DFT results

formula & symmetry & theory & remark & relative energy vs. the Pm polymorph [meV atom⁻¹] \\
\hline
Cd4SeTe3 & Pmm2 & PBEsol & - & -5.35 \\
RhCo & #221 & PBE & doubtful: it includes the strain energy of another functional's geometry & 93.14 \\
ordered In0.75Ga0.25N & #186 & SCAN & doubtful: it includes the strain energy of another functional's geometry & -18.53 \\
Zr2N2O & #12 & MACE-MPA-0 (machine-learned potential) & - & -43.36 \\
zincblende Si0.5Ge0.5 & #216 & MACE-MPA-0 (machine-learned potential) & - & 18.53 \\
PtAu & P-6m2 & EAM (force field) & - & 57.85 \\